DFT results

compound, symmetry, functional, result
gold tin antimonide (Au4SnSb), No. 12, DFT (PBEsol), E_form -0.02 eV/atom
lanthanum copper germanide (LaCuGe2), No. 166, DFT (PBEsol), Poisson's ratio ν_H in the Hill approximation 0.350; polycrystalline longitudinal sound velocity 4.221 km s⁻¹; polycrystalline transverse sound velocity 2.027 km s⁻¹; Debye temperature derived from elastic moduli 251.3 K
vanadium molybdenum nitride (V2MoN3), No. 155, DFT (r2SCAN), polycrystalline longitudinal sound velocity 9.802 km s⁻¹; polycrystalline transverse sound velocity 5.910 km s⁻¹; Debye temperature derived from elastic moduli 933.0 K
rubidium indium bromide (Rb2InBr5), No. 123, hybrid DFT (HSE06), ω_max(Γ) of the simulation cell 195.9 1/cm